Computed values

crystal, symmetry, system, method, remark, result
Cu1 Ge1 Sr1, P4/nmm, "Li incorporated on the Cu sublattice (Li(Cu)), site fraction 1/8", DFT-r2SCAN, -, substitution energy -0.37 eV
In4 Sb1 Se3, I4/mmm, "neutral In vacancy (V(In)) (next to 2 Sb and 4 Se), 32-atom supercell, referenced to the pure elements", MS1, doubtful: it includes the strain energy of another functional's geometry, formation energy 0.47 eV
Al2 Co3 Mo1(101) surface, P4/mmm, 13.1-Å-thick slab, PET-OMat-S (machine-learned potential), -, surface energy 2.61 J/m^2
Ga1 Pt3, -, "(101) film, ~9 Å thick, outermost Pt replaced by Co", EV93, -, total magnetic moment per atom 0.52 μB/atom